DFT results

Q: What does RPBE//rev-vdW-DF2 give for the reaction of WBr5(g) with 5/3 Al(CH3)3(g) to give W(s), 5/3 AlBr3(g) and 5/2 C2H6(g) (remark: this method missed its lab check, putting depositions too far uphill)?
A: The ΔE_elec of reaction is -5.55 eV, the thermodynamic driving force as ΔG of reaction at 200 °C, each gas at 1 bar is -5.79 eV, the thermodynamic driving force as ΔG of reaction at 300 °C, each gas at 1 bar is -5.87 eV and the thermodynamic driving force as ΔG of reaction at 400 °C, each gas at 1 bar is -5.94 eV.